KLaO2(0001) [R-3m] on a MgSiN2(100) [Pna21] substrate was studied in r²SCAN+rVV10, where its work per unit area to separate the interface into two free surfaces equals 0.313 J/m², its d_min (film–substrate) equals 3.00 Å and its potential step due to the interface dipole equals -0.977 eV.
In0.5Ga0.5Sb/InAs0.375Sb0.625 on InAs0.375Sb0.625(110) was studied in HSE06 + spin-orbit coupling (remark: a layer has next to no gap), where its ΔE_c (InAs0.375Sb0.625 relative to In0.5Ga0.5Sb) equals -0.352 eV, its ΔE_v (In0.5Ga0.5Sb relative to InAs0.375Sb0.625) equals 0.176 eV, its calculated E_g(In0.5Ga0.5Sb) equals 0.143 eV and its calculated E_g(InAs0.375Sb0.625) equals -0.0327 eV.
a film of Pt2Ge on InGaAs2(110) was studied in DFT-r2SCAN, where its interface energy equals 0.389 J/m².
Within r²SCAN with HSE06 band edges, a film of MoSi2 on ZnS(110) (remark: this method failed a lab check: a barrier's change between two contacts on one III–V crystal; this method failed a lab check: a barrier's change between two nitrides or other such compounds on Si or Ge) is found to have an n-type Schottky barrier of 1.53 eV and a p-type Schottky barrier of 1.83 eV.
TiSi2(111) [Fddd] on SnO(001) [P4/nmm] was studied in r²SCAN+rVV10 with HSE06 band edges (remark: this method failed a lab check: a barrier's change between two metals on one substrate), where its n-type Schottky barrier equals -0.163 eV and its p-type Schottky barrier equals 0.406 eV.
Be(10-10) [P63/mmc] on a CaMoO4(112) [I41/a] substrate was studied in r²SCAN+rVV10, where its d_min (film–substrate) equals 1.60 Å and its potential step due to the interface dipole equals 0.651 eV.
the Ge0.59375Si0.40625/Ge heterojunction on Si0.4375Ge0.5625(001) was studied in HSE06 + spin-orbit coupling, where its ΔE_c (Ge relative to Ge0.59375Si0.40625) equals 0.158 eV, its ΔE_v (Ge0.59375Si0.40625 relative to Ge) equals -0.422 eV, its calculated E_g(Ge0.59375Si0.40625) equals 0.952 eV and its calculated E_g(Ge) equals 0.688 eV.
Within r²SCAN+rVV10, Ru5Si3(100) [Pbam] on a B4C(010) [Cm] substrate (remark: this method failed a lab check: work of separation) is found to have a work per unit area to separate the interface into two free surfaces of 4.61 J/m².